Calculated properties

Crystal, Space group, Theory, Ratio of coherence conductivity κc to total lattice thermal conductivity κL at 300 K (BTE with the r2SCAN functional) [%], Mean relative phonon linewidth at 300 K (dispersion-corrected r2SCAN) [%]
orthorhombic CrSeCl, Pmmn, Boltzmann equation in r2SCAN+rVV10, 0.41, 0.8